Calculations on anatase TiO2 ((001) film at +2% biaxial strain, space group I41/amd, the ideal anatase cell's axes a ≤ b, single domain at 0 K and fixed strain) with r²SCAN+rVV10 with PBEsol's Born charges and ε∞ (remark: this method missed its lab check) yield a relative permittivity normal to the film between −1 and +1 MV/cm of 26.6, an out-of-plane induced polarization at 1 MV/cm of 2.27 μC/cm2 and an out-of-plane Wst at 1 MV/cm of 1.14 J/cm³.